Simulation summary

At the DFT-PBEsol level, ZrNiGe in P6_3mc (remark: doubtful) shows a 300 K lattice-scattering resistivity in the basal plane of 34.79 micro-ohm cm, a c-axis electron-phonon resistivity at room temperature of 88.11 micro-ohm cm, a λ_e-ph of 0.238 and an electronic mean free path at room temperature of 26.09 nm.

According to DFT-PBEsol, RhCu5 in P4/mmm has a 300 K lattice-scattering resistivity in the basal plane of 5.977 micro-ohm cm, a c-axis electron-phonon resistivity at room temperature of 10.66 micro-ohm cm, a λ_e-ph of 0.222 and an electronic mean free path at room temperature of 14.18 nm.

According to DFT-r2SCAN, Ta4SbC2As in P-6m2 has a 300 K lattice-scattering resistivity in the basal plane of 39.01 micro-ohm cm, a c-axis electron-phonon resistivity at room temperature of 37.08 micro-ohm cm, a λ_e-ph of 0.731 and an electronic mean free path at room temperature of 4.293 nm.

At the DFT-r2SCAN level, La2PSe in R-3m shows a 300 K lattice-scattering resistivity in the basal plane of 20.11 micro-ohm cm, a c-axis electron-phonon resistivity at room temperature of 23.80 micro-ohm cm, a λ_e-ph of 0.255 and an electronic mean free path at room temperature of 9.852 nm.

At the DFT-r2SCAN level, PtPdNi2Si2 in P4mm shows a 300 K lattice-scattering resistivity in the basal plane of 10.14 micro-ohm cm, a c-axis electron-phonon resistivity at room temperature of 12.86 micro-ohm cm, a λ_e-ph of 0.125 and an electronic mean free path at room temperature of 26.15 nm.

At the DFT-r2SCAN level, ZnSc4Zr in P4/mmm shows a 300 K lattice-scattering resistivity in the basal plane of 78.96 micro-ohm cm, a c-axis electron-phonon resistivity at room temperature of 107.5 micro-ohm cm, a λ_e-ph of 0.577 and an electronic mean free path at room temperature of 2.480 nm.

At the DFT-r2SCAN level, TiZr2Si2 in P4/mbm shows a 300 K lattice-scattering resistivity in the basal plane of 49.66 micro-ohm cm, a c-axis electron-phonon resistivity at room temperature of 45.16 micro-ohm cm, a λ_e-ph of 0.376 and an electronic mean free path at room temperature of 3.608 nm.

According to DFT-r2SCAN, Ti2TaCu6 in P6/mmm has a 300 K lattice-scattering resistivity in the basal plane of 26.05 micro-ohm cm, a c-axis electron-phonon resistivity at room temperature of 12.34 micro-ohm cm, a λ_e-ph of 0.345 and an electronic mean free path at room temperature of 6.915 nm.